DFT results

## Fe2Co3 (I4/mmm)
r²SCAN results
bulk elastic modulus: 202 GPa

## (121) AlNi4 surface (I4/m)
r²SCAN results
E_surf: 2.0 J m⁻²

## (100) Ag2GeMgSe4 surface (I-4), slab: large
the study of adsorption in HSE06 (starting from r²SCAN+rVV10's structures) results
remark: at this coverage
E_ads(H) from HSE06: 0.73 eV

## RaMo(AsO4)2 (C2/m)
r²SCAN+U results
formation enthalpy: -2.0 eV per atom

## (100) HfO4Si surface (I4_1/amd)
HSE06, as a correction to r²SCAN+rVV10 results
ionization potential from the HSE06 hybrid functional: 9.12 eV
electron affinity χ calculated with HSE06: 1.84 eV

## Zr2TaFe8Al (R3m)
r²SCAN results
bulk elastic modulus: 150 GPa

## LiNaO2Zn (C2/m)
r²SCAN results
shear modulus: 34 GPa
tensile modulus: 85 GPa

## LiAg7Cr8Hf8S32 (Fmm2), (110) surface
r²SCAN results
E_surf: 0.6 J m⁻²

## CoO3Te (Pnma)
r²SCAN results
mass per unit volume: 6.50 g/cm^3
formation energy ΔEcp relative to the most competing phases: 82 meV per atom
cohesive energy: 4.19 eV per atom

## Pd (Fm-3m), (331) surface
r²SCAN results
vacuum work function: 4.9 eV
experiment: Pd (Fm-3m): work function 5.22 eV (polycrystal, photoelectric effect)

## O6Ta2V (P4_2/mnm)
GGA-PBEsol results
shear modulus: 93 GPa
tensile modulus: 243 GPa

## NiPdSb6 (C2/m)
r²SCAN+rVV10 results
formation enthalpy: -0.2 eV per atom